DFT results

compound	case	method	remark	formation energy of the added H (relative to H2 at 0 K, uncorrected) [eV]	defect-induced change in total Bader electron population of the bottom electrode's host atoms	defect-induced Bader electron gain of the top electrode's own atoms	Bader charge of the added H [e]
polar Pca2_1 Hf₀.₅Zr₀.₅O₂(111) slab between the (0001) faces of two ruthenium electrodes shorted together	6 cation planes thick, ordered alloy, hcp Ru strained to fit the film, abrupt single-domain model, polarization counted from cubic fluorite, polarized from bottom to top, with one added H atom just under cation plane 6 from the bottom (by its place in the cubic fluorite), one per 45 Å², neutral cell	r2SCAN+rVV10	not checked against measurements	0.53	0.04	0.28	0.60